With r2SCAN+rVV10, we obtain for TaO$_{2}$I (Cmcm) a static dielectric constant of 59.8.
Calculations on CsAlP$_{2}$O$_{7}$ (P2$_{1}$/c) with r2SCAN+rVV10 yield a static dielectric constant of 6.4.